Crystal; Symmetry; System; Functional; Formation energy [eV]
Hg3Zn5S5Se3; P3m1; neutral Se vacancy (next to 4 Zn), 48-atom cell, from the pure elements; GGA-PBEsol; 3.6
LaNaS4Sr2; #10; neutral S vacancy (next to 2 La, 1 Na and 3 Sr), 32-atom supercell, referenced to the pure elements; MACE-MPA-0 (machine-learned potential); 4.5